According to GGA-PBEsol, RhIrSrSe$_{6}$ (space group P312) has a lowest zone-centre optic mode frequency (negative when imaginary) of -49.50 cm⁻¹.